DFT results

* ordered SrTa0.5Nb0.5NO2 (space group I4, #79): MS-B86bl mean electron mass 0.57 m_e
* CsHg2TlTe2Se2 (space group C2): PBEsol mean electron mass 0.29 m_e
* ordered Sr0.75Ca0.25ZrO3 (space group Pm, #6): r2SCAN mean electron mass 0.73 m_e
* Be2CdSe2S (space group Cc, #9): HSE06 (remark: doubtful) mean electron mass 0.25 m_e